DFT results

| formula | case | functional | remark | transition level above valence band of Si (+2/+1) [eV] |
|---|---|---|---|---|
| a regular Si-Si bond with added NH near the interface of Si4O5N2 on Si(001) | 0.1 Å into the amorphous Si4O5N2 from interface 2 | TASK | one site in one model; one charge is only metastable; a lower structure may be missing; the same calculation in HSE06 missed its lab check | -0.26 |